Calculated properties

We ran DFT (r2SCAN) on a chemically disordered alloy of IrAs2.25Sb0.75 (Im-3) and found that its heat of formation is -0.42 eV per atom.

We ran r2SCAN with HSE06 band edges on Li on Hg's site in Ag2HgGeS4 (Pc) (in the growth that favours it most) (remark: further charges may be stable) and found that its charge-state -1 formation energy (EF at the VB maximum) is 0.83 eV.